DFT results

We ran r2SCAN ΔSCF on r2SCAN+rVV10 geometries on a surface Ru atom (bonded to 9 Ru, and to Si of the adsorbate; level with the adsorbate-free surface's top heavy atom; one of 2 alike) beside intact adsorbed SiH2 on bare Ru(0001) (coverage 0.99 per nm²) (remark: its lab check passed, but had no case like this; partly dissociated, with a bond stretched by over 18%; at best metastable, as a reacted form is lower) and found that its Ru 3d5/2 binding energy (referenced to the Fermi level, calibrated to one measured line) is 279.60 eV, its Ru 3d5/2 BE shift from the substrate signal is -0.40 eV, its ΔBE_initial(Ru 3d5/2) vs. substrate peak is -0.38 eV and its final-state term of ΔE_B(Ru 3d5/2) relative to the substrate peak is -0.02 eV.